1. zircon-type HfSiO4, La-on-Hf substitution adjacent to a B-on-Si substitution (LaHf–BSi): r2SCAN meta-GGA (remark: the host may rearrange around B_Si–La_Hf(+1)) binding energy Eb (B(Si)[+1] + La(Hf)[0] ⇌ (B(Si)–La(Hf))[+1], energy released on pairing) 0.90 eV
2. baddeleyite (ZrO2), O interstitial adjacent to a Cl-on-O substitution (O(i)–Cl(O)): r2SCAN meta-GGA (remark: Cl_O–O_i(+5) has rearranged away from the named sites; the host may rearrange around Cl_O–O_i(+5); Cl_O–O_i(+5) may not be converged; the host may rearrange around Cl_O(+3)) binding energy Eb (Cl(O)[+3] + O(i)[+2] ⇌ (Cl(O)–O(i))[+5], energy released on pairing) 0.07 eV
3. cuprite Cu2O, Zn-on-Cu substitution adjacent to a Na-on-Cu substitution (ZnCu–NaCu): HSE06 hybrid DFT binding energy Eb (Na(Cu)[0] + Zn(Cu)[+1] ⇌ (Na(Cu)–Zn(Cu))[+1], energy released on pairing) 0.15 eV, binding energy Eb (Na(Cu)[0] + Zn(Cu)[0] ⇌ (Na(Cu)–Zn(Cu))[0], energy released on pairing) 0.15 eV, binding energy Eb (Na(Cu)[0] + Zn(Cu)[−1] ⇌ (Na(Cu)–Zn(Cu))[−1], energy released on pairing) 0.36 eV
4. monoclinic HfO2, O interstitial adjacent to a Si-on-Hf substitution (O(i)–Si(Hf)): PBE0 binding energy Eb (Si(Hf)[0] + O(i)[+2] ⇌ (Si(Hf)–O(i))[+2], energy released on pairing) 0.85 eV, binding energy Eb (Si(Hf)[0] + O(i)[+1] ⇌ (Si(Hf)–O(i))[+1], energy released on pairing) 1.20 eV, binding energy Eb (Si(Hf)[0] + O(i)[0] ⇌ (Si(Hf)–O(i))[0], energy released on pairing) 0.95 eV, binding energy Eb (Si(Hf)[0] + O(i)[−2] ⇌ (Si(Hf)–O(i))[−2], energy released on pairing) 0.97 eV
5. InGaZnO4 (space group P2/m, #10), vacant Zn site adjacent to an Al-on-Zn substitution (VZn–AlZn), chemically ordered alloy: r2SCAN meta-GGA binding energy Eb (Al(Zn)[+1] + Va(Zn)[−2] ⇌ (Al(Zn)–Va(Zn))[−1], energy released on pairing) 0.91 eV
6. Ge, substitutional S impurity adjacent to a substitutional Bi impurity (SGe–BiGe): HSE06 hybrid DFT (remark: a level of Bi_Ge–S_Ge(0) may be missing) binding energy Eb (neutral defects, energy released on pairing) 1.28 eV
7. Si2N2O (space group Cmc21), B on Si's site next to B on Si's site: HSE06 hybrid DFT binding energy Eb (Fermi level in the middle of the gap, energy released on pairing) -0.87 eV, binding energy Eb (Fermi level at the conduction band minimum, energy released on pairing) -0.87 eV
8. ordered Hf0.5Zr0.5O2 (space group Pc, #7), vacant O site adjacent to a N-on-O substitution (VO–NO), chemically ordered alloy: HSE06 hybrid DFT (remark: a level of N_O–v_O may be missing) binding energy Eb (N(O)[+1] + Va(O)[+2] ⇌ (N(O)–Va(O))[+3], energy released on pairing) 0.69 eV, binding energy Eb (N(O)[−1] + Va(O)[+2] ⇌ (N(O)–Va(O))[+1], energy released on pairing) 0.67 eV, binding energy Eb (N(O)[−1] + Va(O)[+1] ⇌ (N(O)–Va(O))[0], energy released on pairing) 0.39 eV, binding energy Eb (N(O)[−1] + Va(O)[0] ⇌ (N(O)–Va(O))[−1], energy released on pairing) 0.16 eV, binding energy Eb (N(O)[−1] + Va(O)[−1] ⇌ (N(O)–Va(O))[−2], energy released on pairing) -0.05 eV, binding energy Eb (N(O)[−1] + Va(O)[−2] ⇌ (N(O)–Va(O))[−3], energy released on pairing) -0.10 eV
9. α-Al2O3, vacant O site adjacent to a Ge-on-Al substitution (VO–GeAl): PBE0 (remark: Ge_Al–v_O can rearrange into a lower defect) binding energy Eb (Ge(Al)[+1] + Va(O)[+2] ⇌ (Ge(Al)–Va(O))[+3], energy released on pairing) -0.91 eV, binding energy Eb (Ge(Al)[+1] + Va(O)[0] ⇌ (Ge(Al)–Va(O))[+1], energy released on pairing) 1.95 eV, binding energy Eb (Ge(Al)[0] + Va(O)[0] ⇌ (Ge(Al)–Va(O))[0], energy released on pairing) 2.19 eV, binding energy Eb (Ge(Al)[−1] + Va(O)[0] ⇌ (Ge(Al)–Va(O))[−1], energy released on pairing) 1.45 eV, binding energy Eb (Ge(Al)[−2] + Va(O)[0] ⇌ (Ge(Al)–Va(O))[−2], energy released on pairing) 2.59 eV
10. wurtzite GaN (space group P63mc), O on N's site next to interstitial F: r2SCAN meta-GGA (remark: O_N–F_i(+2) can rearrange into a lower defect; F_i can rearrange into a lower defect) binding energy Eb (O(N)[+1] + F(i)[+1] ⇌ (O(N)–F(i))[+2], energy released on pairing) -0.25 eV
11. hexagonal La2O3, Si-on-La substitution adjacent to a N-on-O substitution (SiLa–NO): PBE0 (remark: the host may rearrange around N_O(+1)) binding energy Eb (N(O)[+1] + Si(La)[+1] ⇌ (N(O)–Si(La))[+2], energy released on pairing) 0.70 eV
12. Si, interstitial C adjacent to a substitutional Pt impurity (C(i)–Pt(Si)): HSE06 hybrid DFT (remark: Pt_Si–C_i can rearrange into a lower defect) binding energy Eb (Pt(Si)[+1] + C(i)[0] ⇌ (Pt(Si)–C(i))[+1], energy released on pairing) 1.47 eV, binding energy Eb (Pt(Si)[−1] + C(i)[0] ⇌ (Pt(Si)–C(i))[−1], energy released on pairing) 1.85 eV
13. zinc-blende Si0.5Ge0.5, interstitial O adjacent to a vacant Ge site (O(i)–Va(Ge)), chemically ordered alloy: HSE06 hybrid DFT (remark: v_Ge–O_i(-2) can rearrange into a lower defect; the host may rearrange around v_Ge–O_i(-2); v_Ge–O_i can rearrange into a lower defect; v_Ge(-3) can rearrange into a lower defect) binding energy Eb (Fermi level at the conduction band minimum, energy released on pairing) 2.41 eV
14. rutile GeO2 (space group P42/mnm), N on O's site next to interstitial H: HSE06 hybrid DFT (remark: N_O–H_i(+6) can rearrange into a lower defect; N_O–H_i(+6) may not be converged; the host may rearrange around N_O–H_i(+6); N_O(+5) can rearrange into a lower defect; N_O(+5) may not be converged; the host may rearrange around N_O(+5)) binding energy Eb (Fermi level at the valence band maximum, energy released on pairing) -1.11 eV
15. zinc-blende GaAs (space group F-43m), As on Ga's site next to a vacancy of Ga: r2SCAN meta-GGA (remark: As_Ga–v_Ga can rearrange into a lower defect; v_Ga can rearrange into a lower defect) binding energy Eb (As(Ga)[+2] + Va(Ga)[−2] ⇌ (As(Ga)–Va(Ga))[0], energy released on pairing) 1.38 eV, binding energy Eb (As(Ga)[+1] + Va(Ga)[−2] ⇌ (As(Ga)–Va(Ga))[−1], energy released on pairing) 1.41 eV, binding energy Eb (As(Ga)[+1] + Va(Ga)[−3] ⇌ (As(Ga)–Va(Ga))[−2], energy released on pairing) 0.99 eV
16. alpha-quartz SiO2, interstitial H adjacent to interstitial F (H(i)–F(i)): HSE06 hybrid DFT (remark: F_i can rearrange into a lower defect) binding energy Eb (F(i)[0] + H(i)[+1] ⇌ (F(i)–H(i))[+1], energy released on pairing) 0.38 eV, binding energy Eb (F(i)[−1] + H(i)[+1] ⇌ (F(i)–H(i))[0], energy released on pairing) 2.32 eV, binding energy Eb (F(i)[−1] + H(i)[−1] ⇌ (F(i)–H(i))[−2], energy released on pairing) -0.49 eV
17. cubic Y2O3 (space group Ia-3), Al on Y's site next to Si on Y's site: HSE06 hybrid DFT binding energy Eb (Al(Y)[+1] + Si(Y)[+1] ⇌ (Al(Y)–Si(Y))[+2], energy released on pairing) 0.83 eV, binding energy Eb (Al(Y)[0] + Si(Y)[+1] ⇌ (Al(Y)–Si(Y))[+1], energy released on pairing) 0.69 eV, binding energy Eb (Al(Y)[0] + Si(Y)[−1] ⇌ (Al(Y)–Si(Y))[−1], energy released on pairing) 0.46 eV
18. 4H-SiC, P-on-C substitution adjacent to a Ge-on-Si substitution (PC–GeSi): HSE06 hybrid DFT binding energy Eb (Fermi level at the valence band maximum, energy released on pairing) -0.04 eV, binding energy Eb (Fermi level in the middle of the gap, energy released on pairing) -0.04 eV, binding energy Eb (Fermi level at the conduction band minimum, energy released on pairing) -0.04 eV, binding energy Eb (neutral defects, energy released on pairing) -0.04 eV
19. cubic In2O3, Zn-on-In substitution adjacent to a Ge-on-In substitution (ZnIn–GeIn): HSE06 hybrid DFT binding energy Eb (Fermi level in the middle of the gap, energy released on pairing) 0.49 eV, binding energy Eb (Fermi level at the conduction band minimum, energy released on pairing) 0.49 eV, binding energy Eb (neutral defects, energy released on pairing) 2.28 eV
20. 2H-MoS2 (space group P63/mmc), Se on S's site next to Ta on Mo's site: HSE06 hybrid DFT binding energy Eb (Se(S)[0] + Ta(Mo)[−1] ⇌ (Se(S)–Ta(Mo))[−1], energy released on pairing) -0.06 eV
21. InP, vacant P site adjacent to a Mg-on-In substitution (VP–MgIn): HSE06 hybrid DFT binding energy Eb (Fermi level at the valence band maximum, energy released on pairing) 1.02 eV, binding energy Eb (Fermi level in the middle of the gap, energy released on pairing) 0.59 eV, binding energy Eb (Fermi level at the conduction band minimum, energy released on pairing) 0.05 eV, binding energy Eb (neutral defects, energy released on pairing) 1.80 eV
22. wurtzite BeO (space group P63mc), vacancy of O next to a vacancy of O: HSE06 hybrid DFT (remark: v_O–v_O(+4) may not be converged) binding energy Eb (Fermi level at the valence band maximum, energy released on pairing) -2.25 eV
23. β-Si3N4 (space group P6_3/m, #176), C-on-Si substitution adjacent to a C-on-N substitution (CSi–CN): HSE06 hybrid DFT (remark: C_Si(-4) can rearrange into a lower defect; some electrons of C_Si(-4) may be the host's own; C_Si(-4) may not be converged) binding energy Eb (Fermi level at the conduction band minimum, energy released on pairing) -0.72 eV
24. rutile SnO2 (space group P42/mnm), Nb on Sn's site next to Sb on Sn's site: r2SCAN meta-GGA binding energy Eb (Nb(Sn)[+1] + Sb(Sn)[+1] ⇌ (Nb(Sn)–Sb(Sn))[+2], energy released on pairing) -0.30 eV
25. CdTe, vacant Cd site adjacent to an In-on-Cd substitution (VCd–InCd): HSE06 hybrid DFT binding energy Eb (Fermi level at the valence band maximum, energy released on pairing) 0.21 eV, binding energy Eb (Fermi level in the middle of the gap, energy released on pairing) 0.65 eV, binding energy Eb (Fermi level at the conduction band minimum, energy released on pairing) 0.65 eV, binding energy Eb (neutral defects, energy released on pairing) 1.29 eV